Computed values

Task: estimate the ωB97M-V//ωB97X-D3(BJ) result for gaseous Si(OEt)3 (name: triethoxosilicon).
Answer: cation relaxation energy (E<sub>relaxed</sub> − E<sub>neutral</sub> geometry) -1.67 eV and anion energy change on optimisation from the neutral molecule's geometry -0.95 eV

Task: estimate the r2SCAN with HSE06 band edges result for Hf substituting for Ge in zinc blende Ge<sub>0.5</sub>Si<sub>0.5</sub> (F-43m) (with the pure elements as reservoirs) (remark: not checked against measurements).
Answer: energy of defect formation with the Fermi level at the gap centre 2.48 eV and lowest-formation-energy charge state at midgap 0.00 e

Q: What does transition-state theory on r2SCAN+rVV10 give for the etch step Cl2(g) → Cl (on a further Si and a further Si) + Cl (on a further Si), with the surface's Si-Si parted (the first reaction of Cl2 near the Si-Si back bond of (*Si)SiCl3; once the site has reacted with 2 HCl) on dimer-reconstructed Si(100)-(2×1) surface with each dimer atom capped by one H (1.18 nm² cell) (remark: this method missed its lab check on barriers; a lower path may exist; another bond may react more easily)?
A: The log10 of the pseudo-first-order rate constant in s⁻¹ per free site, from the gas at 1 Torr and 25 °C is -0.8, the log10 of the pseudo-first-order rate constant in s⁻¹ per free site, from the gas at 1 Torr and 250 °C is 0.6, the log10 of the pseudo-first-order rate constant in s⁻¹ per free site, from the gas at 1 Torr and 600 °C is 1.5, the log10(k/s⁻¹) from the adsorbed state at 25 °C is 5.0, the log10(k/s⁻¹) from the adsorbed state at 250 °C is 7.9 and the log10(k/s⁻¹) from the adsorbed state at 600 °C is 9.5.

Task: estimate the DD-r2SCAN result for Ge on N's site in beta-Si3N4 (P63/m) (on the N site with 3 Si neighbours at a mean 1.73 Å, net spin 1 μB at charge 0 and 0 μB at charge -1, in a metastable form at charge -1) (remark: one charge is never the lowest (negative U)).
Answer: (0/1-) thermodynamic transition level above the valence band edge 4.83 eV and (0/1-) thermodynamic transition level below the conduction band edge 2.12 eV

Q: What does transition-state theory on HSE06-D3(BJ)//r2SCAN+rVV10 with a ωB97M-V cluster correction give for the etch step (*O)3SiF + NH3(g) → (*O)2SiF(NH2) + *OH (NH3 breaking the Si-O back bond) on hydroxylated (101) face of α-cristobalite (SiO<sub>2</sub>) bearing 4.9 Q³ silanols per nm² (1.63 nm² cell) (remark: r2SCAN+rVV10 missed its lab check on barriers; a higher saddle may lie on the way)?
A: The common logarithm of the rate in s⁻¹ per empty site for crossing the barrier from the gas at 1 Torr and 250 °C is -9.0, the common logarithm of the rate in s⁻¹ per empty site for crossing the barrier from the gas at 1 Torr and 600 °C is -4.5, the log10(k/s⁻¹) for barrier crossing from the adsorbed state at 25 °C is -19.1, the log10(k/s⁻¹) for barrier crossing from the adsorbed state at 250 °C is -5.8 and the log10(k/s⁻¹) for barrier crossing from the adsorbed state at 600 °C is 1.2.

Q: What does harmonic transition-state theory on RPBE//rev-vdW-DF2 give for *CH<sub>2</sub>CHCH → *CHCHCH + *H on the N/Ti-terminated TiN(100) facet?
A: The log10 k<sub>fwd</sub> (s⁻¹) at 200 °C is -6.1, the log10 k<sub>fwd</sub> (s⁻¹) at 300 °C is -3.0, the log10 k<sub>fwd</sub> (s⁻¹) at 400 °C is -0.9 and the log10 of the reverse rate coefficient in s⁻¹ per surface site at 300 °C, for unit coverages of the reacting species is 5.6.

Task: estimate the RPBE//rev-vdW-DF2 result for CFO/Cu(111) (remark: the same calculation in rev-vdW-DF2 missed its lab check).
Answer: ΔE<sub>form</sub> (ref. H<sub>2</sub>O(g), CH<sub>4</sub>(g), HF(g), H<sub>2</sub>(g)) 3.09 eV

Q: What does ωB97M(2) with measured sublimation enthalpies and rev-vdW-DF2's formation energy of the solid give for the reaction 6 Al(N(CH3)2)3(g) + TiCpCl3(g) → Al3Ti(s) + 3 AlCl(g) + 18 CH3NCH2(g) + 5/2 C2H2(g) + 9 H2(g) (remark: the same calculation in ωB97M-V missed its lab check)?
A: The Δ<sub>r</sub>H(298 K) is 33.95 eV.

Q: What does r2SCAN-D4//ωB97X-D3(BJ) give for the electron-induced dipolar dissociation of gaseous GaHI into H⁻ and GaI⁺ (remark: not checked against measurements)?
A: The minimum energy thermochemically required for the reaction at 0 K is 9.59 eV.

Q: What does r2SCAN+rVV10 on rev-vdW-DF2 geometries give for an ordered monolayer of the thiol C12H10S (R-SH → RS* + H*, R = biphenyl-4-yl, H* on a surface anion) on clean (111) facet of Cu<sub>2</sub>O (3.23 molecules per nm², 1 per cell) (remark: this kind of calculation missed its lab check; such changes were mostly too negative; a non-stoichiometric surface may be more stable; includes a rearrangement of the surface)?
A: The surface-dipole contribution to the work function change on coating (vacuum-level step, no band bending) is -1.22 eV.

Q: What does optB88-vdW//PBE0-D3(BJ) give for the gas-phase reaction Al(N(CH3)2)2(Me-amd) → Al(CH3NCH2)(N(CH3)2)(Me-amd) + H (Me-amd: N,N'-dimethylacetamidinate) (remark: not checked against measurements)?
A: The ΔH_298K of reaction is 358.5 kJ mol⁻¹.

Q: What does r2SCAN+rVV10 give for CO<sub>2</sub> adsorbate on hexagonal La<sub>2</sub>O<sub>3</sub>(0001) bearing 10.0 OH per nm² from hydroxylation (coverage 0.83 per nm², intact) (remark: one of several forms of this termination; the surface is metastable, as it has a lower form; a bond of the surface opens)?
A: The E<sub>def</sub>,surf is 1.21 eV, the adsorbate preparation energy is 2.55 eV, the interaction energy (E<sub>int</sub>) of the distorted fragments, adsorbate and surface is -5.29 eV, the non-local dispersion part of the adsorption energy is -0.23 eV, the change in zero-point energy upon adsorption is 0.05 eV and the highest harmonic vibrational frequency of the adsorbate is 1610 1/cm.